r2SCAN gives Pb on Hf's site in HfO2 in P42/nmc (remark: this charge state isn't settled) a nearest-neighbor Pb-O distance (charge state -3) of 2.42 Å and an off-center displacement of Pb (charge state -3) of 0.06 Å. DD-RSH-CAM gives a lead-on-zirconium substitution in tetragonal zirconium(IV) oxide (remark: this charge state isn't settled) a nearest-neighbor Pb-O distance (charge state +2) of 2.06 Å, an off-center displacement of Pb (charge state +2) of 0.04 Å, a nearest-neighbor Pb-O distance (charge state 0) of 2.08 Å, an off-center displacement of Pb (charge state 0) of 0.00 Å, a nearest-neighbor Pb-O distance (charge state -2) of 2.40 Å and an off-center displacement of Pb (charge state -2) of 0.00 Å. DD-RSH-CAM predicts that Pb on Sr's site in cubic SrTiO3 in Pm-3m has a nearest-neighbor Pb-O distance (charge state 0) of 2.65 Å and an off-center displacement of Pb (charge state 0) of 0.05 Å. r2SCAN gives a lead-on-hafnium substitution in triclinic hafnium zirconate (HfZrO4) in P-1 (alloy with an ordered atomic arrangement) (remark: this charge state isn't settled) a nearest-neighbor Pb-O distance (charge state +2) of 2.08 Å and an off-center displacement of Pb (charge state +2) of 0.14 Å.